First-principles data

## CGe<sub>3</sub>Si<sub>2</sub> in I-4m2, no. 119, (001)-plane biaxial strain: -0.5%
PBEsol results
theoretical band gap: 0.00 eV

## AsISrZn in R-3m, no. 166
PET-OMat-S+D3(BJ) (machine-learned potential) results
elastic stiffness c44: 9.51 GPa
Voigt-Reuss-Hill Poisson ratio ν<sub>VRH</sub>: 0.266

## ordered ScW<sub>0.5</sub>Mo<sub>0.5</sub> in P4mm, no. 99
PET-OMat-S (machine-learned potential) results
G<sub>H</sub>: 53.27 GPa
VRH-averaged elastic modulus E: 134.7 GPa
elastic stiffness c11: 220.8 GPa
elastic stiffness c12: 62.49 GPa
elastic stiffness c13: 53.22 GPa
elastic stiffness c33: 118.6 GPa

## K<sub>2</sub>O<sub>4</sub>PbZn in P2/m, no. 10
HSE06 results
theoretical minimum direct energy gap: 2.803 eV

## Mo2AlNi in Cmmm
LDA results
volume: 13.6 Å3/atom

## CdSiF6 in R-3, +2% biaxial strain in the (10-10) plane, other dimensions held
PBEsol results
theoretical minimum direct energy gap: 5.113 eV

## Mg2Ga2O5 in R3m
TASK results
remark: doubtful
hole effective mass (harmonic mean over directions): 1.934 m_e

## ordered AlSb<sub>0.5</sub>As<sub>0.5</sub> in P-4m2, no. 115, (4+4) SL
LDA results
theoretical band gap: 0.95 eV

## Cr<sub>3</sub>Ge in Pm-3m, no. 221
LDA results
lowest ω<sub>opt</sub>(Γ) (< 0 if imaginary): 76.49 1/cm

## CaGa<sub>2</sub>PdSn in I4mm, no. 107
PBEsol results
ρ: 6.475 g/cc
⟨d<sub>NN</sub>⟩: 2.683 Å
length of lattice vector a: 4.167 Å
unit-cell edge length c: 11.95 Å
mean Sn-site bond distance (CN = 5): 2.783 Å

## Mg2GeO4 in Fd-3m
r2SCAN+D3(BJ)-ATM results
ΔE<sub>f</sub>: -2.61 eV atom⁻¹

## Cu<sub>4</sub>Ti in I4/m, no. 87
PET-MAD-S 1.6 (machine-learned potential) results
volume: 12.3 Å3/atom

## Ba2YPdO6 in Fm-3m
MACE-MPA-0 (machine-learned potential) results
volume: 15.2 Å3/atom

## ordered BaSe<sub>0.25</sub>Te<sub>0.75</sub> in Pmmm, no. 47, pressurized to 6 GPa
HSE06 results
theoretical band gap: 2.04 eV

## InAl2P2As in Cm
r2SCAN results
mean As-site bond distance (CN = 4): 2.498 Å

## BaAlIn3 in I4mm
WC results
ΔE<sub>f</sub>: -0.38 eV atom⁻¹

## MnPb2 in I4/mcm, +3% shear strain between [110] and [001]
PBEsol results
remark: without LO-TO splitting
highest Γ-point phonon frequency: 160 1/cm

## ordered Sn<sub>0.125</sub>Si<sub>0.875</sub> in R3, no. 146, (0001)-plane biaxial strain: +3%
optPBE-vdW results
volume: 21.1 Å3/atom

## YSc2Ni3 in P4/mmm
HSE06 results
theoretical band gap: 0.00 eV

## NbPdS<sub>2</sub> in P-6m2, no. 187
r2SCAN results
ΔE<sub>f</sub>: -0.93 eV atom⁻¹

## GeIrPt<sub>2</sub> in Fmmm, no. 69
PET-OMat-S (machine-learned potential) results
remark: without LO-TO splitting
highest Γ-point phonon frequency: 255 1/cm

## rutile CrO<sub>2</sub>
PBEsol+DMFT results
remark: not the ground state
maximum PM-phase persistent d-shell moment: 1.902 Bohr magnetons
largest instantaneous d-shell moment m<sub>inst</sub>: 2.347 Bohr magnetons

## HfTiIr2Ag2Ga2 in P-4m2
PBEsol results
electronic DOS in a window of about ±0.2 eV centered on the Fermi energy: 0.682 states/eV per atom
G<sub>H</sub>: 27.74 GPa
VRH-averaged elastic modulus E: 79.19 GPa
elastic stiffness c11: 238.6 GPa
elastic stiffness c12: 125.3 GPa
elastic stiffness c13: 180.0 GPa

## C<sub>4</sub>Si<sub>3</sub>Ti in P3m1, no. 156
PBEsol results
effective mass of electrons: 1.03 m_e